Simulation summary

r2SCAN meta-GGA predicts that the P21/c monoclinic phase of Hf0.5Zr0.5O2 with Sr dopants at 3.12% of cation sites and charge-neutralizing O vacancies at 1.56% of sites (film constrained in plane to the (001) net of the polar phase, biaxially strained by -1%, own lowest-energy orientation, alloy modeled by one Zr16Hf15SrO63 SQS) (remark: not checked against measurements) has a mean static permittivity (at fixed strain) of 18.5, a static permittivity normal to the film (at fixed strain, with its long axis along the film's normal and its twofold axis in the film's plane) of 15.9, a mean optical permittivity of 4.68, a lowest principal static permittivity (at fixed strain) of 15.5, a middle principal static permittivity (at fixed strain) of 19.9 and a highest principal static permittivity (at fixed strain) of 20.2.

PBEsol ΔSCF on r2SCAN+rVV10 geometries gives an F atom (in F5Mo; bonded to Mo, and to Co of the surface; one of 2 alike) of the adsorbed product of the step MoF6 → MoF5* + F* on clean Co(0001) surface (adsorption density 1.19 nm⁻²) (remark: not checked against measurements; the product may have lower forms) a core-level F 1s binding-energy shift (relative to F bonded to Mo in gaseous MoF6, after adding the adsorbate-free surface's work function) of -3.97 eV.

transition-state theory on ωB97M-V//r2SCAN+rVV10 gives the reaction O-Hf(C5H5)(NMe2)2* + NH2 → O-Hf(C5H5)(NMe2)(NMeCH2)* + NH3 (hydrogen abstraction by a radical; following O-H* + HfCp(NMe2)3 → O-Hf(C5H5)(NMe2)2* + HNMe2; the grafted Hf is bonded to one O of the surface) on silanol-terminated SiO2(101) in the α-cristobalite structure, αOH = 4.9 OH/nm² (single silanols only) (surface cell area 1.63 nm²) (remark: not checked against measurements; depends on whether the radical takes a hydrogen bond) a log10 of the rate of crossing the barrier in s⁻¹ (from the gas at 1 Torr, per free site, 100 °C) of 1.2, a log10 of the rate of crossing the barrier in s⁻¹ (from the gas at 1 Torr, per free site, 200 °C) of 1.6, a log10 of the rate of crossing the barrier in s⁻¹ (from the gas at 1 Torr, per free site, 300 °C) of 1.9 and a log10 of the rate of crossing the barrier in s⁻¹ (from the gas at 1 Torr, per free site, 400 °C) of 2.1.

optB88-vdW//rev-vdW-DF2 gives W(N(CH3)2)2 adsorbed on W(110) (remark: the same calculation in rev-vdW-DF2 missed its lab check) a formation energy (against W(s), CH4(g), NH3(g) and H2(g)) of 1.33 eV.

optB86b-vdW on r2SCAN geometries predicts that Na diffusion by exchange with a vacancy in hexagonal WC (space group P-6m2, hexagonal) (W-substitutional, in a pair with V_W, rich limits at Δμi = 0 or zero vacancy formation energy, whichever is reached first, without other compounds) (remark: the same calculation in r2SCAN missed its lab check; may not be converged with the cell's size; diffusion in real samples may be far faster) has an activation energy of diffusion with equilibrium vacancies (W-rich) of 9.19 eV and an activation energy of diffusion with equilibrium vacancies (C-rich) of 8.70 eV.

ωB97M-V//ωB97X-D3(BJ) predicts that the gas-phase DEA pathway of Mo(PF3)5 with Mo(PF3)4⁻ as the ionic fragment and PF3 as the neutral fragment (remark: not checked against measurements) has a thermochemical threshold energy at 0 K of -0.62 eV.

PBE0-D3(BJ)/SMD//B3LYP-D4 with no outer waters gives the aqueous conversion of [CuI(H2O)4]⁺ (square pyramidal, doublet) to [CuI(H2O)3]⁺ (square planar, doublet) (reaction balanced with liquid water) (remark: not checked against measurements) a standard Gibbs energy change at 25 °C of 13.5 kJ/mol.

PBEsol ΔSCF on HSE06 geometries predicts that a C atom (bonded to 1 H at 1.11 Å and 3 Si at 1.82 to 1.86 Å; bonded to the added H; 1.4 Å into the 4H-SiC from the interface at the Si face (0001) of 4H-SiC) at a regular C-C bond with added H (charge 0; spin moment 1 μB; 1.0 Å into the 4H-SiC from the interface at the Si face (0001) of 4H-SiC) in a stack of SiO2 on the polar faces of 4H-SiC (model 4) (remark: atoms' shifts narrowly missed their lab check; one small model of the interface; the mean of any spin-split line; the passivant doesn't stay bonded at the defect; the named bond stays whole, and another breaks) has a core-level C 1s binding-energy shift (relative to the same atom without the defect) of -0.98 eV.

rev-vdW-DF2 predicts that adsorbed Al(CH3CH(CH2)CH3)I on Al3Sc(111) with mixed Al/Sc termination has a net Bader charge on the adsorbate of -0.42 e, a work function change on adsorption (one adsorbate per 1.16 nm²) of -0.13 eV and a highest harmonic wavenumber of the adsorbate of 3003 cm-1.

transition-state theory on ωB97M-V//r2SCAN+rVV10 gives the reaction Cl* + SiH4 → H* + SiH3Cl on Cl-terminated Si0.5Ge0.5(100)-(2×1) (one Cl per dimer atom) (1.22 nm² surface unit cell, gas-phase pressure of 10 Pa) (remark: r2SCAN+rVV10 missed its lab check on sticking probabilities; one random arrangement of the alloy) a Arrhenius activation energy of the reaction from the adsorbed state (250 °C) of 1.31 eV, a log10 of the rate constant of the reaction from the adsorbed state in s⁻¹ (250 °C) of -2.0, a log10 of the reverse rate constant in s⁻¹ (250 °C) of -2.2 and a log10 of the reaction probability per collision (250 °C) of -14.6.

DFT (PBEsol) gives Sc on Ti's site in α-Ti (space group P63/mmc) (remark: this method missed its lab check) a relaxation volume of 5.1 Å³, a slope of the formation energy with tensile biaxial strain in the (001) plane of -57 meV/% and a slope of the formation energy with tensile strain under uniaxial stress along [100] of -16 meV/%.

RPBE//rev-vdW-DF2 predicts that SiCl* + H* → HCl* + Si* on Ni(111) (remark: not checked against measurements) has a reaction energy (each species adsorbed separately) of 1.80 eV.

r2SCAN-D4//ωB97X-D3(BJ) gives gaseous CH2=C=O (name: ketene) (remark: this method's mean absolute error is over its lab check's limit; the ion is at best metastable) an adiabatic electron affinity of -0.19 eV.

r2SCAN meta-GGA predicts that ferroelectric Pca21-phase Hf0.5Zr0.5O2 with uncompensated V_O (1.56% of O sites) ((001) film, biaxial strain ε = -2%, one quasi-random cation arrangement in a Hf16Zr16O63 cell) (remark: not checked against measurements) has a lattice constant a of 5.158 Å, a lattice constant b of 4.951 Å and a lattice constant c of 5.138 Å.

HSE06-D3(BJ)//r2SCAN+rVV10 predicts that H2 adsorbed on amorphous TiO2 with 4.1 OH sites per square nanometer on which Ru(dmbd)(CO)3 has released CO to leave adsorbed Ru(dmbd)(CO)2 (1.46 nm² surface unit cell) (remark: not checked against measurements; one patch of a glass that a learned potential made) has a molecular adsorption energy (negative if bound) of -0.29 eV.

harmonic transition-state theory on r2SCAN+rVV10//rev-vdW-DF2 predicts that the reaction SiF3CH3(a) → SiF2CH3(a) + F(a) on RhSi(011) in the MnP structure with Si termination (axes b < a < c) (remark: the same calculation in rev-vdW-DF2 missed its lab check on barriers) has a log10 of the forward rate constant in s⁻¹ (200 °C) of 4.1, a log10 of the forward rate constant in s⁻¹ (300 °C) of 5.4, a log10 of the forward rate constant in s⁻¹ (400 °C) of 6.4, a log10 of the backward rate constant in s⁻¹ (300 °C, per site at unit coverages) of -0.8 and a log10 of the reaction probability per collision from the gas (300 °C) of -6.9.